Simulation summary

Task: estimate the r2SCAN+rVV10 result for SF₆/Cu₂O(111), clean surface (coverage 0.81 per nm², intact) (remark: at best metastable, as a reacted form is lower in r2SCAN+rVV10).
Answer: shortest nonbonded distance from adsorbate F to surface Cu 2.75 Å and largest change in S-F bond length on adsorption 0.022 Å